Ag₂O₁₀PTi₂V (C2, monoclinic); r2SCAN+rVV10; volume 11.9 Å³ per atom
chalcopyrite AgGaTe₂, (102)-oriented surface; r2SCAN+rVV10; surface energy 0.43 J/m²
C₁₄PSi₁₃ (R3, rhombohedral); r2SCAN, for the best-conducting or the mean polarisation; energy of the lowest plasmon for the best-conducting or the mean polarisation 1.28 eV
Ba₁₀O₉ (P4/mmm, tetragonal); r2SCAN+rVV10; bulk modulus 67 GPa
FeTi6SbO16 (Pmmm); r2SCAN+U; density 4.70 g/cm³; energy above competing phases 6 meV/atom
N₉Zr₈ (P3̄1m, trigonal), spin-orbit: if heavy; anisotropic Eliashberg theory in r2SCAN; superconducting temperature by anisotropic Eliashberg theory in r2SCAN, with any correction for spin-orbit coupling 6.6 K
Cs₂NiO₄ (Pnma, orthorhombic), temperature: 600, bands: hse06, carriers: holes, doping: 19; strained cells' stresses (r2SCAN+U); longitudinal modulus, as AMSET was given it 43 GPa
CsV2O5 (P21/c); r2SCAN+U; formation energy -2.47 eV per atom
Cd₂In₂Pd₅ (I4/mmm, tetragonal), (107)-oriented surface; r2SCAN meta-GGA; surface energy 1.15 J/m²
B₂HoRh₃ (P6/mmm, hexagonal); r2SCAN meta-GGA (remark: 4f moments left out); magnetic moment 0.00 μB per atom
perovskite NaO₃Sb (Pnma, orthorhombic), temperature: 300, bands: hse06, carriers: electrons, doping: 19; AMSET (r2SCAN's bands fitted to HSE06's, with spin-orbit coupling); mobility of electrons at 300 K by AMSET 78 cm²/(V s); mobility of electrons at 300 K by AMSET along the second-best axis 78 cm²/(V s); share of polar phonons in the pure crystal's scattering of electrons at 300 K 96 %; rate at which polar phonons scatter electrons in the pure crystal at 300 K 49.5 per ps; mobility with 10¹⁹ electrons per cm³ at 300 K by AMSET 75 cm²/(V s); conductivity with 10¹⁹ electrons per cm³ at 300 K by AMSET 120 S/cm
ordered Mg₀.₁₂₅Zn₀.₈₇₅Se (F4̄3m, cubic); r2SCANh; magnetic moment 0.00 μB per atom
ClNa₄O₁₂V₃Zn₃ (P4̄3n, cubic); G0W0@r2SCAN, before the exciton; theoretical band gap by G0W0, before the exciton 6.19 eV
Cu₃Pd₂ (C2/m, monoclinic); r2SCAN meta-GGA; volume 12.9 Å³ per atom
BiSb₃Te₆ (R3̄m, rhombohedral), temperature: 600, bands: hse06, doping: 19; Boltzmann transport at a constant relaxation time (r2SCAN's bands fitted to HSE06's, with spin-orbit coupling); Seebeck coefficient with 10¹⁹ holes per cm³ at 600 K from the bands alone 217 μV/K; conductivity mass with 10¹⁹ holes per cm³ at 600 K 0.13 mₑ; complexity factor with 10¹⁹ holes per cm³ at 600 K 13.0; peak power factor with holes at 600 K for 10 fs 48.4 μW/(cm K²); peak power factor with holes at 600 K for 10 fs along the best axis 56.4 μW/(cm K²); ratio of the best axis's peak power factor with holes at 600 K to the worst axis's at that doping 1.7
GdLuO2(O2) (Cm), temperature: 300; DFT (PBEsol) (remark: without scattering by spins); lattice thermal conductivity in its best direction at 300 K by the Boltzmann equation in PBEsol 15.23 W/(m K); mean lattice thermal conductivity with one isotope of each element at 300 K by the Boltzmann equation in PBEsol 14.21 W/(m K); lattice thermal conductivity along a at 300 K by the Boltzmann equation in PBEsol 14.81 W/(m K); lattice thermal conductivity along b at 300 K by the Boltzmann equation in PBEsol 14.73 W/(m K); lattice thermal conductivity along c at 300 K by the Boltzmann equation in PBEsol 12.64 W/(m K)
TiTa3Re2C (Fd-3m); r2SCAN meta-GGA; density 15.50 g/cm³; energy above competing phases 162 meV/atom; cohesive energy 7.79 eV/atom; states at Fermi level 0.36 per eV per atom
Ca₂FeMo₃O₁₂ (I4₁/a, tetragonal), transition: Néel; r2SCAN+U fit to orders, Monte Carlo; Néel temperature by the fit to orders 3.0 K
BaS₃SnSr (P3m1, trigonal); r2SCAN+rVV10; shear modulus 28 GPa; Young's modulus 72 GPa
half-Heusler LuNiSb (F4̄3m, cubic), carriers: holes; full matrix elements in PBEsol, on HSE06's bands; hole mobility from full matrix elements 1000 cm²/(V s)
karrooite (MgO₅Ti₂); r2SCAN meta-GGA; bulk modulus 174 GPa; vs experiment: bulk modulus = 165 GPa (karrooite (pseudobrookite type), ordered cations, K' fixed at 4, high-pressure X-ray diffraction)
NbP (I4₁md, tetragonal); r2SCAN meta-GGA; transmittance of daylight through a film 10 nm thick 22 %; plasmonic quality −ε1/ε2 at 633 nm 0.00; reflectance at 633 nm 51 %; contrast of the reflectance between polarisations at 633 nm 1 points; mean ε2 of the transitions between bands from 800 to 2500 nm 27.3; mean absorption of a small sphere in water from 700 to 1350 nm 3.9 μm² per μm³
Sr2LaO3 (Immm); r2SCAN meta-GGA; density 5.88 g/cm³; energy above competing phases 78 meV/atom; cohesive energy 5.62 eV/atom; states at Fermi level 0.26 per eV per atom
Ir2Pt6BeSi3 (Cmmm), (201) surface; r2SCAN meta-GGA; surface energy 2.20 J/m²